AlMe2(OiPr) adsorbed on bare Cu(111), 0.67 intact molecules per nm² by rev-vdW-DF2 -> length of the shortest adsorbate-to-surface O-Cu bond 2.04 angstrom